NiSi (space group Pnma), free-standing 1.11 nm thick (001) film, 16 atomic layers, both faces Si-terminated and cut 0.59 Å above the next Ni layer, with 5.9 H atoms/nm² adsorbed in an ordered layer on the top face
functional: PBEsol on rescaled r2SCAN geometries
remark: not checked against measurements
E_ads per H atom (vs. ½ H2, negative = exothermic, ZPE excluded): -0.48 eV

cobalt monosilicide (space group #198), unsupported 1.75-nm-thick nanosheet with (100) faces, made, 32 atomic layers, both faces Co/Si-terminated and cut 0.87 Å above the next Co/Si layer, with 5.2 H atoms/nm² adsorbed in an ordered layer on the top face
functional: RPBE on rescaled r2SCAN geometries
remark: not checked against measurements
E_ads per H atom (vs. ½ H2, negative = exothermic, ZPE excluded): -0.08 eV